Computed values

Crystal & Symmetry & Functional & Calculated band gap [eV] \\
\hline
HfTiW & Imma & HSE06 & 0.00 \\